DFT results

PBEsol, on the structure from r2SCAN+rVV10, of the electrons alone gives tetragonal KN3 in P4/mmm a n (PBEsol) of 1.580 and a PBEsol birefringence of 0.421. Measurements on KN3 (I4/mcm) find a size of the birefringence of 0.14 (at 589 nm, approximate value).
DFT-HSE06 gives trigonal CsBe2Br2F3 in P-3m1 a magnetization M of 0.0 Bohr magnetons per atom.
r2SCAN+rVV10 predicts that trigonal SrCd2I6 in P-31m has a volume of 39 Å³/atom.
DFT-HSE06 gives monoclinic CdFe2F6 in C2/m a lowering of the HSE06 energy gap when all spins are set parallel of 0.13 eV and a HSE06 band gap Eg for ferromagnetic ordering of 2.10 eV.